{"formula": "single gas-phase pair of neutral Cl and Ar atoms", "case": "lowest electronic state found, relative to the separated-atom limit", "xc": "scalar-relativistic Hartree-Fock", "remark": "not checked against measurements", "interatomic potential energy U(r) at r = 1 Å [eV]": 89.85, "interatomic potential energy U(r) at r = 1.1 Å [eV]": 58.72, "interatomic potential energy U(r) at r = 1.2 Å [eV]": 39.31, "interatomic potential energy U(r) at r = 1.3 Å [eV]": 27.24, "interatomic potential energy U(r) at r = 1.4 Å [eV]": 19.75, "interatomic potential energy U(r) at r = 1.5 Å [eV]": 15.04}
{"formula": "low-density amorphous InGaZnO4 (5.24 g/cm³)", "case": "O atom (bonded to 2 In and 1 Zn; 2.87 Å from the defect) at an O vacancy holding two H (charge +2; as one H on metal and a hydroxyl; the missing O was bonded to 2 Ga and 1 Zn; nearest metals Ga at 1.8 Å, Zn at 2.0 Å, Ga at 2.7 Å, Zn at 3.1 Å and Zn at 3.6 Å)", "xc": "HSE06 on r2SCAN geometries", "remark": "such values missed their lab check; a learned potential made the glass", "C_Q(¹⁷O) [MHz]": -4.27}
{"formula": "substitutional W on the Ru site at the Σ3 (111)[1-10] symmetric tilt grain boundary of CsCl-type RuAl", "case": "1 solute atom per 0.62 nm²", "xc": "PBEsol", "remark": "not checked against measurements", "lowest segregation energy, referenced to a substitutional site in bulk RuAl (negative values favour segregation) [eV]": -0.80}
{"formula": "gas-phase dissociative electron attachment e⁻ + Ni(CO)3(CNMe) → Ni(CO)3 + CNMe⁻ (as loosely held pieces)", "case": "CNMe: methyl isocyanide", "xc": "r2SCAN-D4//ωB97X-D3(BJ)", "remark": "not checked against measurements", "thermochemical reaction threshold ΔE(0 K) [eV]": 1.61}
{"formula": "ε-SnCu3", "sg": "Pmmn", "case": "upper face (010), I parallel to the (010) plane and ⊥ [100], single grain, diffuse surfaces (p = 0), lattice parameters with a less than b", "xc": "r2SCAN + a Boltzmann size-effect model", "remark": "not checked against measurements; its bulk resistivity comes from a calculation that missed its lab check", "square-wire resistivity at 295 K and 5 nm linewidth [μΩ·cm]": 26.8, "square-wire resistivity at 295 K and 10 nm linewidth [μΩ·cm]": 17.0, "square-wire resistivity at 295 K and 20 nm linewidth [μΩ·cm]": 11.8}
{"formula": "amorphous SiO2 at a free-OH density of 1.4 nm⁻²", "case": "reaction Si* + Hdmae(g) → Si(dmae)* + H* (on O) (dmae = 2-dimethylaminoethoxide) at a top Si atom (originally bonded to 4 O), 1.45 nm² slab cell", "xc": "RPBE//r2SCAN+rVV10", "remark": "not checked against measurements; one patch of a glass that a learned potential made; the site is in a strained three-membered ring; the surface is metastable, as it has a lower form", "ligand uptake energy (negative = exothermic) [eV]": -1.23}
{"formula": "a 4-atom W cluster on bare GaN(10-10)", "case": "lowest flat-lying form", "xc": "r2SCAN+rVV10", "remark": "the flat form isn't level", "shortest W-W bond length in the cluster [angstrom]": 2.32, "nearest-neighbor distance to a surface N atom [angstrom]": 1.90, "sum of the Bader charges of the cluster atoms [e]": 2.14, "cluster-projected net spin moment, Hirshfeld scheme [μB]": 3.8, "cluster–support adhesion energy, E_adh (gas-phase cluster fixed in the adsorbed geometry as reference, positive for binding) [eV]": 12.56}
{"formula": "Ga2O3 in the amorphous state", "case": "O atom (bonded to 3 Ga; 3.52 Å from the defect) at an O vacancy holding one H (charge +1; as H on metal; the missing O was bonded to 3 Ga; nearest metals Ga at 1.8 Å, Ga at 2.0 Å, Ga at 2.9 Å, Ga at 3.0 Å and Ga at 3.4 Å)", "xc": "LAK on r2SCAN geometries", "remark": "such values missed their lab check; a learned potential made the glass", "C_Q(¹⁷O) [MHz]": 4.19}